Calculations on solid Pt(C10H5F7NO)2 (C10H5F7NO has SMILES [O-]C(=Cc1ccccn1)C(F)(F)C(F)(F)C(F)(F)F) (molecular crystal, space group P21/c, 2 formula units per primitive cell, hypothetical packing copied from the Pd analogue) with r2SCAN+rVV10//rev-vdW-DF2 (remark: the same calculation in rev-vdW-DF2 missed its lab check on differences between like compounds) yield a ΔH$_{subl}$ at T = 298 K of 181.5 kJ mol⁻¹. Calculations on the gas-phase ligand exchange Ir(acac)(cod) + Al(CH3)2Cl → Ir(cod)Cl + Al(acac)(CH3)2 (acac: acetylacetonate, cod: 1,5-cyclooctadiene) with ωB97X-D3(BJ) yield a molar reaction entropy Δ$_r$S at T = 298 K and p = 1 bar of 10.0 J/(mol K) and a zero-point vibrational energy contribution to the heat of reaction of -0.2 kJ mol⁻¹. Calculations on an O atom (bonded to 1 Ga and 2 Zn at 1.83 to 1.93 Å) in amorphous gallium zinc oxide with an atomic Ga:Zn ratio of 1:2 (no defects, quench #3) with r²SCAN (remark: such values missed their lab check; a learned potential made the glass) yield a ¹⁷O quadrupolar coupling constant C_Q of 4.54 MHz and an asymmetry parameter η of the electric field gradient tensor of 0.64. With HSE, we obtain for Y on Al's site next to Y on Al's site in alpha-Al2O3 (R-3c) (in its lowest form at each charge) (remark: not checked against measurements) an acceptor ionization energy (0/-) of 7.88 eV, a d(E$_T$ − E$_V$)/dp, 0/-1 level of 21 meV/GPa and a shift per unit pressure of the (0/-1) trap depth measured from the conduction band edge, E$_C$ − E$_T$ of 30 meV/GPa. With PBE0-D3(BJ)//ωB97X-D3(BJ), we obtain for the reactant complex of the gas-phase oxidative addition IrCl(CO)2 + CH3CH2I → Ir(C2H5)ClI(CO)2 (singlet) (remark: not checked against measurements) an enthalpy change from the free reactants at 298 K of -100.6 kJ mol⁻¹. With LAK on r2SCAN geometries, we obtain for a Zn atom (bonded to 4 O; 3.89 Å from the defect) at interstitial H (charge -1; as H on metal; nearest metals Zn at 1.6 Å, In at 2.0 Å, In at 3.3 Å, In at 3.3 Å and Zn at 3.4 Å) in amorphous In-Ga-Zn oxide (In:Ga:Zn = 5:1:6) (remark: such values missed their lab check; a learned potential made the glass; usually not the lowest form at this charge; the sign means little, as η is near 1) an electric quadrupole interaction constant C_Q(⁶⁷Zn) of 21.5 MHz. Calculations on the protonolysis reaction InCl$_3$ + CH$_3$C(O)OH → In(CH$_3$C(O)O)Cl$_2$ + HCl in the gas phase with transition-state theory with Eckart tunneling on ωB97M-V//ωB97X-D3(BJ) (remark: this method missed its lab check on rates; overstated, as the saddle lies below the reactants) yield a log10 of the bimolecular rate constant in cm³/(molecule·s) at 100 °C (high-pressure limit) of -13.2, a log10 of the bimolecular rate constant in cm³/(molecule·s) at 200 °C (high-pressure limit) of -13.4, a log10 of the bimolecular rate constant in cm³/(molecule·s) at 300 °C (high-pressure limit) of -13.5 and a log10 of the bimolecular rate constant in cm³/(molecule·s) at 400 °C (high-pressure limit) of -13.6. With HSE06 ΔSCF on r2SCAN+rVV10 geometries, we obtain for a Mo atom (bonded to 6 C, and to Ga of the surface) of intact adsorbed Mo(CO)6 on bare (10-10) face of GaN (at a coverage of 1.01/nm²) (remark: its lab check passed, but had no case like this; its calibration, in a metal, may not carry over; less sure for a transition metal in a compound) a Mo 3d5/2 binding energy (referenced to the vacuum level of the adsorbate-free surface, calibrated to one measured line) of 234.05 eV. Calculations on a surface N atom (bonded to 2 Si, and to Hf of the adsorbate; 0.2 Å below the adsorbate-free surface's top heavy atom; one of 3 alike) beside intact adsorbed HfCp(NMe2)3 on clean β-Si$_3$N$_4$(0001) slab (at a coverage of 0.67/nm²) with HSE06 ΔSCF on r2SCAN+rVV10 geometries (remark: its lab check passed, but had no case like this; the surface is metastable, as it has a lower form; partly dissociated, with a bond stretched by over 18%; at best metastable, as a reacted form is lower) yield a N 1s binding energy (referenced to the vacuum level of the adsorbate-free surface, calibrated to one measured line) of 401.99 eV and a N 1s binding energy shift relative to the substrate peak of -0.67 eV. Calculations on Y,Ta-codoped polar orthorhombic Hf$_{0.5}$Zr$_{0.5}$O$_2$ (Pca2₁) with 6.25% Y and 6.25% Ta on the cation sites ((001)-oriented film at -2% epitaxial strain, biaxial, one Hf$_{14}$Zr$_{14}$Y$_2$Ta$_2$O$_{64}$ special quasirandom structure, uniform switching in which polar layers become spacers and vice versa) with r²SCAN (remark: the same calculation in r2SCAN+rVV10 missed its lab check; real films switch at far lower fields) yield an intrinsic E$_c$ from the steepest slope of the path (forward) of 13.6 MV/cm and an intrinsic coercive field from the maximum slope of the switching path, backward of 13.4 MV/cm. Calculations on germanium substituting for lanthanum next to silicon substituting for lanthanum ($\mathrm{Ge_{La}}$–$\mathrm{Si_{La}}$) in A-lanthanum oxide (charge state -1, total spin 1/2, approximate point group C1) with PBEsol on HSE06 geometries (remark: this charge is never the stable one) yield a N↑ − N↓ summed over all Ge atoms of 0.46 electrons, a N↑ − N↓ summed over all La atoms of 0.22 electrons, a N↑ − N↓ summed over all O atoms of 0.32 electrons and a N↑ − N↓ summed over all Si atoms of 0.00 electrons. With PBEsol on HSE06 geometries, we obtain for carbon substituting for oxygen next to yttrium substituting for zirconium ($\mathrm{C_{O}}$–$\mathrm{Y_{Zr}}$) in HZO (Pc, monoclinic) (polar orthorhombic phase, Hf and Zr in alternate (001) planes, charge 0, spin 1/2, on the O site with 2 Hf and 1 Zr at a mean 2.11 Å, about C1 symmetry, nucleus: Y with 7 O at 2.16 to 2.99 Å and 1 C at 2.52 Å, part of the defect, 2.52 Å from the atom with the most spin) (remark: this charge is never the stable one; the isotropic part lacks core polarization) an isotropic part of the ⁸⁹Y hyperfine tensor of -35.6 MHz and an axial component b of the ⁸⁹Y hyperfine tensor (where A∥ = a + 2b) of -4.28 MHz. With RPBE//r2SCAN+rVV10, we obtain for the reaction O-Al(iBu)2* + NH3 → O-Al(iBu)(NH2)* + isobutane (co-reactant's ligand exchange; following O-H* + Al(iBu)3 → O-Al(iBu)2* + isobutane; the grafted Al is bonded to one O and one OH of the surface) on hydroxylated α-cristobalite SiO$_2$(101) (single silanols, 4.9 OH/nm²) (in-plane supercell area of 1.63 nm²) (remark: not checked against measurements; includes a rearrangement of the surface) a binding energy of the reactant to the surface (negative if bound) of -0.72 eV. With r2SCAN+rVV10, we obtain for the reaction AlMe2* → AlMe* + Me* (further dissociation; following AlMe3 → AlMe2* + Me*; the grafted Al is bonded to two Al of the surface) on bare Al(111) (1.10 nm² cell) (remark: not checked against measurements) a ΔE‡ of 0.29 eV and a reverse activation barrier E$_a$(rev) of 0.12 eV. With r2SCAN+rVV10, we obtain for a bilayer of MoSSe (S-Mo-Se from the bottom) on MoSSe (Se-Mo-S from the bottom) with its upper layer shifted 5/12 of the cell's long diagonal from AbA AbA stacking (under a vertical pressure of 8 GPa, sites lettered from the bottom, anions in capitals, AbA BcB is at 1/3) (remark: not checked against measurements) a ΔH relative to AbA BcB of 31.79 meV per unit cell, a d$_{int}$ (distance between the layers' facing atomic planes) of 2.608 angstrom and an electrostatic potential step Δφ across the slab (vacuum above minus below) of -104.0 mV. Calculations on Ar at the Σ7 (321)[-111] symmetric tilt grain boundary in bcc Mo (one solute atom per 0.93 nm²) with r²SCAN (remark: only its sign was checked against measurements) yield a solute-induced change in the work of separation per solute atom in the Rice-Wang model, solute staying where cleavage leaves it (negative = embrittling) of -4.72 eV and a ΔW$_{sep}$ per unit area, no solute redistribution after cleavage of -0.81 J/m^2. With PBEsol on HSE06 geometries, we obtain for S on O's site next to a vacancy of Hf in monoclinic HfO2 (P21/c) (charge -1, spin 1/2, on the O site with 3 Hf at a mean 2.08 Å, about C1 symmetry, nucleus: O with 1 S at 1.61 Å and 2 Hf at 2.12 to 2.32 Å, 1.61 Å from the atom with the most spin) (remark: this charge is never the stable one) an a$_{iso}$(¹⁷O) of -4.13 MHz, an electron–nuclear dipolar coupling constant T for ¹⁷O (A∥ = A$_{iso}$ + 2T) of -16.5 MHz, a ¹⁷O C$_Q$ of -8.81 MHz and a Voronoi spin population of the atom of 0.102 electrons. Calculations on the reaction between adsorbed Ti(CH$_3$)Cl$_3$ and adsorbed H giving adsorbed Ti(CH$_3$)Cl$_2$ and adsorbed HCl on Si-terminated C49-TiSi$_2$(021) (indexed with a < c < b) with harmonic transition-state theory on r2SCAN+rVV10//rev-vdW-DF2 (remark: the same calculation in rev-vdW-DF2 missed its lab check on barriers; the surface itself rearranges; only an estimate, as no saddle converged) yield a log10 of the reverse rate coefficient in s⁻¹ per surface site at 300 °C, for unit coverages of the reacting species of 7.4. Calculations on the surface step Rh(hfac)* + O* → Rh* + CF$_3$C(O)$_2$CHC(CF$_3$)O* on Rh(100) (hfac: hexafluoroacetylacetonate) with harmonic transition-state theory on rev-vdW-DF2 (remark: this method missed its lab check on barriers; a bond is so stretched that an adsorbate may be little more than its pieces; the saddle is only one stage's, and another may be higher; the barrier may be too low, as DFT didn't follow the whole path; the barrier may be far too high, as the path may not begin at the reactant's lowest pose; DFT didn't follow the whole path) yield a log10(k$_f$/s⁻¹) at 200 °C, per site at unit coverages of -3.5, a log10(k$_f$/s⁻¹) at 300 °C, per site at unit coverages of -0.8 and a log10(k$_f$/s⁻¹) at 400 °C, per site at unit coverages of 1.1. Calculations on an additional gallium atom in the amorphous Ta$_{50}$Si$_{20}$N$_{30}$ matrix (atom relaxed after insertion at the largest voids, unweighted mean over sites) with PBEsol on r2SCAN geometries (remark: not checked against measurements; a learned potential made the glass) yield an insertion energy relative to bulk Ga of 0.72 eV. With r2SCAN+rVV10, we obtain for the etch step (*Si)3SiI + I2(g) → (*Si)2SiI2 + *SiI (I2 breaking the Si-Si back bond) on hydrogen-terminated silicon (111) with one Si-H bond per top-layer atom (simulation cell of 1.15 nm²) a ΔZPE for reactant adsorption of 0.01 eV. Calculations on low-k organosilicate cluster model Si(CH$_3$)$_2$O(SiH$_2$O) (ring), Si-O bond of Si(CH$_3$)$_2$-O, aqueous cleavage by HF$_2$⁻ (extra explicit waters: 3, etchant: 1 M, mechanism: associative) with ωB97M-V/C-PCM//B3LYP-D4 (remark: this method missed its lab check; the change with temperature is unreliable) yield a log10(k$_{Eyring}$/s⁻¹) per bond at 80 °C with 1 mol/L etchant of 6.1. With HSE, we obtain for nitrogen substituting for oxygen next to nitrogen substituting for oxygen ($\mathrm{N_{O}}$–$\mathrm{N_{O}}$) in cubic yttrium oxide (charge -1, spin 1/2, about C2 symmetry, nucleus: Y with 5 O at 2.25 to 2.35 Å and 1 N at 2.35 Å, 2.35 Å from the atom with the most spin, mean of 2 alike) (remark: this charge is never the stable one; the isotropic part lacks core polarization) an isotropic part of the ⁸⁹Y hyperfine tensor of -28.0 MHz and an axial component b of the ⁸⁹Y hyperfine tensor (where A∥ = a + 2b) of -5.08 MHz. Calculations on a Ga atom (bonded to 5 O; 3.93 Å from the defect) at an O vacancy holding one H (charge -1; as H on metal; the missing O was bonded to 4 Ga; nearest metals Ga at 1.4 Å, Ga at 1.8 Å, Ga at 2.3 Å, Ga at 2.5 Å and Ga at 3.3 Å) in amorphous indium gallium oxide with an atomic In:Ga ratio of 1:5 with HSE06 on r2SCAN geometries (remark: such values missed their lab check; a learned potential made the glass; it may ionize in a larger cell; metals trap two of the electrons, and in HSE06 such forms are almost never as stable as charge +1) yield a C_Q (e²qQ/h) of ⁷¹Ga of 27.0 MHz. With HSE, we obtain for the aluminum interstitial ($\mathrm{Al_{i}}$) in molybdite (molybdenum trioxide) a minimum Al–O interatomic distance in charge state +3 of 1.77 angstrom, a minimum Al–O interatomic distance in charge state +2 of 1.75 angstrom, a minimum Al–O interatomic distance in charge state +1 of 1.76 angstrom and a minimum Al–O interatomic distance in charge state 0 of 1.77 angstrom. With ωB97X-D3(BJ), we obtain for the gas-phase ligand exchange SiH(N(CH3)2)3 + AlCl3 → SiCl(N(CH3)2)3 + AlHCl2 an entropy of activation at 298 K with respect to the free reactants (singlet channel, 1 bar standard state) of -190.8 J/(mol K) and a ZPE contribution to ΔH‡ relative to the separated reactants on the singlet surface of 7.9 kJ mol⁻¹. With r²SCAN, we obtain for a Ga atom (bonded to 4 O; 3.96 Å from the defect) at an O vacancy with one H 2.2 Å away (charge -1; as H on metal; the missing O was bonded to 2 Ga and 1 Zn; the metals nearest to the vacant site are Ga at 1.4 Å, Ga at 1.6 Å, Zn at 2.4 Å, Ga at 2.7 Å and Zn at 3.1 Å) in amorphous gallium zinc oxide with an atomic Ga:Zn ratio of 5:1 (remark: such values missed their lab check; a learned potential made the glass; metals trap two of the electrons) a C_Q (e²qQ/h) of ⁷¹Ga of -24.5 MHz and an asymmetry parameter η of the electric field gradient tensor of 0.33. Calculations on yttrium substituting for aluminum next to a nitrogen vacancy ($\mathrm{Y_{Al}}$–$\mathrm{V_{N}}$) in wurtzite aluminum nitride (P6$_3$mc, hexagonal) (charge -1, spin 1, about Cs symmetry, nucleus: Y with 4 N at 2.20 to 2.89 Å, part of the defect and with the most spin) with PBEsol on HSE06 geometries (remark: the ground state is unsure) yield a Voronoi spin population of the atom of 0.467 electrons. With LAK on r2SCAN geometries, we obtain for AlN (P63mc) with Pb on 2.78% of the Al sites (1.3×10²¹ cm⁻³) (periodic array of neutral dopants, at the undoped r2SCAN lattice, no spin-orbit coupling) (remark: not checked against measurements; one dopant per cell can't show mixed charge states) a number of itinerant carriers in the host bands per dopant of 0.00. Calculations on Sb dissolved in nickel monosilicide (Pnma, orthorhombic) (element-rich limits at μ$_i$ = μ$_i$(pure element) or where a vacancy formation energy reaches zero, other compounds neglected) with optB86b-vdW on r2SCAN geometries (remark: the same calculation in r2SCAN missed its lab check; this route is in doubt) yield a Q (V_Si mechanism, equilibrium, Ni-rich, from the most stable site) of 1.75 eV and a Si-rich equilibrium activation enthalpy of diffusion via V_Si, with its most stable site as the zero of energy of 2.73 eV. Calculations on gaseous NiH(iPr-amd)⁺ (quartet, cation of: (N,N'-diisopropylacetamidinato)hydridonickel) with ωB97X-D3(BJ) (remark: a ground state's spin is unsure) yield a Ni Hirshfeld charge of 0.38 e, a q$_{Hirshfeld}$(terminal H on central Ni) of -0.09 e, a Hirshfeld charge on the N,N'-diisopropylacetamidinato ligand of 0.71 e, a net Hirshfeld spin population at the Ni site of 1.73, a Hirshfeld spin population of the monatomic H ligand on the central Ni of 0.15 and a Hirshfeld spin population on the N,N'-diisopropylacetamidinato ligand of 1.12. Calculations on interstitial Si near the interface of HfO2/SiO2 on Si(001) (1.3 Å into the amorphous HfO2 from interface 2, the first interface of SiO2 with HfO2, bonded to 1 Hf + 3 O at charge +2, bonded to 3 O + 1 Si at charge 0) with HSE (remark: one site in one model; its depth differs with its charge) yield a M$_{tot}$ (spin) for charge state +1 of 1 μ_B, a minimum bond length at the Si atom (Si–O bond), charge state +1 of 1.629 angstrom, an IAO partial charge on Si (charge state +1) of 1.03 e and a largest local magnetic moment by Hirshfeld analysis, on Hf, charge state +1 of 0.36 μ_B.